First-principles data

fcc Cu Σ7 (321)[-111] symmetrical tilt boundary containing Ru, solute swapped for a Cu atom 1.1 Å from the plane of the boundary, one per 0.96 nm² of boundary area by r²SCAN (remark: this method missed its lab check) → solute binding energy relative to a substitutional site in bulk Cu, negative if bound 0.13 eV